Computed values

[r2SCAN] BaAl2Sn2 (Pnma, orthorhombic): formation energy per atom = -0.38 eV per atom
[r2SCAN+rVV10] Ba3TaAs3Se (R3m, rhombohedral): formation energy per atom = -1.24 eV per atom
[r2SCAN] CsNb16V9Cr12Si6Sb2 (P-6m2, hexagonal): formation energy per atom = -0.24 eV per atom
[r2SCAN] ordered CsBa0.5Sr0.5Br3 (P21/c, monoclinic): formation energy per atom = -2.30 eV per atom
[r2SCAN] Al2TiO5 (Pnma, orthorhombic): formation energy per atom = -3.27 eV per atom; vs measured: Al2TiO5 (rhomb, Cmcm): formation enthalpy = -2607.1 kJ/mol, or -3.3776 eV/atom (298 K)
[r2SCAN] Ac3AlSe6 (Cmc21, orthorhombic): formation energy per atom = -2.06 eV per atom
[r2SCAN] Fe2Co13 (P-1, triclinic): formation energy per atom = 0.00 eV per atom
[r2SCAN+rVV10] Na6Ca(SO4)4 (P-1, triclinic): formation energy per atom = -2.08 eV per atom